Computed values

When SrHgSbH in No. 156 is calculated with r2SCANh, the mean atomic volume is 23.9 Å³ per atom. We ran r2SCAN+rVV10 on CuW3TeI5 in P-1 and found that its mean atomic volume is 29.5 Å³ per atom. When Li<sub>2</sub>Cu<sub>2</sub>HfS<sub>4</sub> in No. 166 is calculated with DFT (r2SCAN), the mean atomic volume is 16.9 Å³ per atom. We ran r2SCAN+U on Li3V2O5 in C2/c and found that its mean atomic volume is 8.4 Å³ per atom.